crystal	case	functional	height of the silver atom over the uppermost atoms of the pristine surface [Å]	displacement Δr of Ag from its nominal lattice site [Å]	nearest-neighbor Ag–Si distance [Å]	nearest-neighbor Ag–Ti distance [Å]	Ag Bader charge [e]	largest atomic displacement in the host lattice [Å]
TiSi(210) slab with one Ag atom substituted at the Ti site 0.8 Å below its Si/Ti-terminated surface	cell axes ordered b < c < a	rev-vdW-DF2	-0.51	0.33	2.61	3.16	-0.24	0.13